DFT results

PBEsol gives orthorhombic SrCa$_{3}$S$_{4}$ (space group No. 65) an E$_{form}$ of -2.21 eV atom⁻¹. PBEsol gives triclinic CsAuSe$_{2}$O$_{8}$ (space group No. 2) a computed minimum direct energy gap of 2.167 eV. GW (G₀W₀@HSE06) predicts that monoclinic Ge$_{2}$BiSbSe$_{5}$ (space group No. 8) (uniaxial strain ε = +1% along [100]) has a computed E$_{g}$ of 0.44 eV. r²SCAN gives orthorhombic NbTiC$_{2}$ (space group No. 59) a D(E) averaged from about 0.2 eV below to about 0.2 eV above E$_{F}$ of 0.298 states/eV per atom. SevenNet-l3i5 (machine-learned potential) predicts that ZnCuP2O7 (space group P1) (remark: without LO-TO splitting) has an ω$_{max}$(Γ) of 1082 cm^-1. HSE06 gives PbCd2ZnSe4 (space group Pm) (-2.4% biaxial strain in the (001) plane) (remark: without LO-TO splitting) an ω$_{max}$(Γ) of 208 cm^-1. PET-MAD-S 1.6 (machine-learned potential) predicts that tetragonal MoNb$_{2}$W$_{3}$ (space group No. 123) has an E$_{form}$ of -0.01 eV atom⁻¹. LDA gives PbGeSi (space group P-1) a D(E) averaged from about 0.4 eV below to about 0.4 eV above E$_{F}$ of 0.150 states/eV per atom. r2SCAN+D3(BJ) gives cubic H (space group No. 205) (under 1 GPa pressure) (remark: doubtful: two programs disagree under rVV10) a V/N of 8.4 A^3/atom. PBEsol gives AgAl2O3Cl (space group Cm) a Hill shear modulus of 18.57 GPa, an E$_{Hill}$ of 51.22 GPa, a Poisson's ratio (Hill) of 0.379, a speed of sound (longitudinal, polycrystalline) of 4.866 km s⁻¹ and an isotropic aggregate V$_{S}$ of 2.146 km s⁻¹. HSE03 gives tetragonal Y$_{3}$Co$_{2}$Ga (space group No. 123) (under biaxial strain of -2.25% in the (001) plane) (remark: without LO-TO splitting) an ω$_{max}$(Γ) of 187 cm^-1. MACE-MPA-0 (machine-learned potential) predicts that tetragonal Pd$_{5}$Ag$_{4}$ (space group No. 139) has a V/N of 16.5 A^3/atom. rVV10 gives MgS2O6 (space group R3) a Hill shear modulus of 12.56 GPa, an E$_{Hill}$ of 30.94 GPa, an elastic stiffness c11 of 71.94 GPa, an elastic stiffness c12 of 11.24 GPa and an elastic stiffness c13 of -1.96 GPa. PBEsol predicts that monoclinic Ta$_{6}$C$_{5}$ (space group No. 12) (under biaxial strain of -1% in the (001) plane) has a lowest q = 0 optical phonon frequency ν$_{opt}$ (minus sign if imaginary) of 128.3 cm^-1. HSEsol predicts that cubic ZrFeRhGa (space group No. 216) (under biaxial strain of +1.5% in the (001) plane) (remark: doubtful) has a computed E$_{g}$ of 0.65 eV. HSE06 predicts that wurtz-kesterite Cu$_{2}$ZnSiS$_{4}$ (+2.4% biaxial strain in (100), no Poisson relaxation) has a computed E$_{g}$ of 2.83 eV. Experimentally, unstrained Cu2ZnSiS4 (wurtz-stannite, Pmn21) has a band gap of 3.1 eV (indirect, E parallel to c, extrapolated to 0 K). HSE06 predicts that tetragonal B$_{3}$N$_{2}$As (space group No. 119) has a computed E$_{g}$ of 1.74 eV. LDA predicts that orthorhombic NaSnCl$_{3}$ (space group No. 36) has a V/N of 25.6 A^3/atom. r²SCAN gives hexagonal LaAg$_{3}$Al$_{2}$ (space group No. 191) a D(E) averaged from about 0.2 eV below to about 0.2 eV above E$_{F}$ of 0.488 states/eV per atom, a direction-averaged ω$_{p}$ of 4.440 eV, a bare in-plane plasma frequency ω$_{p}$,ab of 4.010 eV, a Drude plasma frequency for light polarized along c of 5.195 eV, a directionally averaged resistivity–mean free path product of 14.54 10⁻¹⁶ Ω m² and a ρ$_{0λ}$ within the basal plane of 16.81 10⁻¹⁶ Ω m². AM05 gives monoclinic Na$_{3}$Bi$_{2}$SbTe$_{6}$ (space group No. 12) an electron effective mass m* of 0.14 m_0. r2SCAN+D3(BJ)-ATM predicts that monoclinic Bi$_{2}$InS$_{4}$Cl (space group No. 12) has a mean electronic dielectric constant ε$_{∞}$ of 8.343 and a static refractive index n(0) averaged over directions of 2.889. PBEsol gives spinel Sc$_{2}$CdSe$_{4}$ (remark: without LO-TO splitting) an ω$_{max}$(Γ) of 297 cm^-1. HSE06 gives rhombohedral CdZn$_{4}$Se$_{5}$ (space group No. 160) (under biaxial strain of -0.75% in the (0001) plane) (remark: without LO-TO splitting) an ω$_{max}$(Γ) of 242 cm^-1. r2SCAN-L gives triclinic InBiSbTe (space group No. 2) a D(E) averaged from about 0.4 eV below to about 0.4 eV above E$_{F}$ of 0.319 states/eV per atom. SevenNet-l3i5 (machine-learned potential) gives tetragonal Mn$_{2}$Co$_{4}$In$_{5}$Ga (space group No. 139) an E$_{form}$ of 0.09 eV atom⁻¹. r²SCAN gives tetragonal RuPdSi$_{2}$ (space group No. 123) a ρ$_{0λ}$ within the basal plane of 11.93 10⁻¹⁶ Ω m² and a c-axis resistivity–mean free path product of 10.68 10⁻¹⁶ Ω m². HSE06 predicts that B2 PdAl (strained +3.38% in shear between [110] and [001]) has a D(E) averaged from about 0.2 eV below to about 0.2 eV above E$_{F}$ of 0.256 states/eV per atom, a Fermi-surface average of v$_{F}$ of 12.67 10⁵ m/s, an energy difference ΔE with respect to the unstrained lattice of 3.346 meV/atom and a stress in shear of 2.330 GPa. HSE06 predicts that monoclinic CuCdAlS$_{3}$ (space group No. 8) (under biaxial strain of -2% in the (001) plane) has a V/N of 20.4 A^3/atom. MACE-MPA-0 (machine-learned potential) gives orthorhombic TaRhAl (space group No. 74) a lowest q = 0 optical phonon frequency ν$_{opt}$ (minus sign if imaginary) of 57.89 cm^-1. PET-MAD-S 1.6 (machine-learned potential) gives BaSrNF (space group R3m) a lowest q = 0 optical phonon frequency ν$_{opt}$ (minus sign if imaginary) of 82.87 cm^-1. HSE06 gives cubic Hf$_{8}$CN (space group No. 225) (lattice fixed to that of Ti$_{8}$CN) a computed E$_{g}$ of 0.00 eV. PBEsol+SOC predicts that trigonal CoPdNi$_{2}$In (space group No. 156) has a D(E) averaged from about 0.2 eV below to about 0.2 eV above E$_{F}$ of 1.164 states/eV per atom, a maximum local spin moment of 1.856 Bohr magnetons and a maximum absolute site-resolved orbital moment m$_{orb}$ of 0.063 Bohr magnetons.